DFT results

* Tl$_{2}$AgPu$_{3}$O$_{12}$ (C2/m): DFT (r2SCAN) electron effective mass 2.30 m_e
* CdSbS2Cl (Pnma): DFT (r2SCAN) electron effective mass 0.44 m_e